Computed values

Formula & Symmetry & Case & Theory & Remark & Result \\
\hline
Ba4Zr3O10 & I4/mmm & - & an estimate of Ce³⁺'s light (r2SCAN+U ΔSCF and a learned potential's force constants) & - & estimated Stokes shift of the Ce³⁺ emission 0.37 eV; est. emission FWHM per band (Ce³⁺ doublet, 300 K) 249 meV \\
MgZnSe2 & P-4m2 & - & r2SCAN+rVV10 & - & minimum interband spacing to the next-higher band over near-edge electron states 0.99 eV; lightest principal electron mass 0.17 m_e; electron effective mass in the heaviest direction 0.19 m_e; absolute CBM offset between spin channels 0.00 eV; CB to CB+1 separation ΔE at the CBM k-point 1.06 eV; closest approach in energy of the top valence band to the next lower band around the VBM 0.00 eV \\
Gd3InTa12O36 (100) surface & Cm & - & DFT (r2SCAN) & - & γ_surf 1.2 J/m^2 \\
AuAl35N36 & P3m1 & - & DFT (r2SCAN) & the magnetic order is undecided & maximum local magnetic moment 0.46 Bohr magnetons; volume magnetization μ0M 0.03 T; Fermi-level spin polarization magnitude 100 %; energy of the lowest non-ferromagnetic order relative to the ferromagnetic state 0.0 meV per magnetic atom \\
MgSn(BO3)2 & R-3 & face: (0 0 1) & a search for surface states (r2SCAN) & - & calculated energy range of the band gap covered by surface states 0.87 eV; calculated extension of filled surface states into the gap from the valence band edge 0.62 eV; calculated band gap narrowing due to unoccupied surface states 0.24 eV \\
Co2Pt3 & R-3m & - & DFT (r2SCAN) & - & average volume per atom 14 Å^3/atom \\
Cu3AuGa4Te8 & P1 & - & r2SCAN+rVV10 & - & bulk elastic modulus 58 GPa \\
gurimite (barium orthovanadate) & - & (10-11) surface & r2SCAN+rVV10 & - & γ_surf 0.8 J/m^2 \\
Ga4SnSb2Se & I-42m & - & hybrid DFT (HSE06) & - & calculated band-gap energy 0.6 eV \\
nevskite (bismuth monoselenide) & P-3m1 & (0001) surface & r2SCAN+rVV10 & - & electron work function 4.9 eV \\
Li3ReN3 & P21/c & - & hybrid DFT (HSE06) & - & calculated direct band gap 2.78 eV \\
YCu3S3 & R-3 & neutral V_Cu defect & DFT (r2SCAN) & - & total magnetic moment change ΔM upon vacancy formation 0.00 Bohr magnetons \\
LiNiSb2 (10-12) surface & P-3m1 & no spin & DFT (r2SCAN) & - & electron work function 4.2 eV \\
Fe4Ni15Sn (001) surface & P4/mmm & - & DFT (r2SCAN) & - & γ_surf 1.7 J/m^2 \\
Sc3AsSe2 & Immm & - & r2SCAN+rVV10 & - & net magnetization 0.0 μB/atom \\
CaV2O6 (calcium metavanadate) & C2/m & - & the study of doping limits (r2SCAN, against HSE06's band edges) & - & EF − EV at the p-type doping limit 1.95 eV; depth of the n-type pinning level below the bottom of the conduction band 0.71 eV \\